WC (space group P-6m2), random substitution of carbon by sulfur, 11.8 defects per 100 lattice sites, i.e. 24% of the C sublattice by DFT-PBEsol => typical nearest-neighbour S–S separation 2.94 Å, typical dNN(S→C) 2.91 Å, typical dNN(S→W) 2.30 Å, typical nearest-neighbour C–C separation 2.88 Å, typical dNN(C→W) 2.18 Å, typical nearest-neighbour W–W separation 2.81 Å